First-principles data

compound	space group	method	remark	maximum zone-center phonon frequency (no LO-TO splitting) [cm-1]
AlNaSiSe4	I-4	HSE12	without LO-TO splitting	434
Na2ThP2	P-3m1	r²SCAN	without LO-TO splitting	268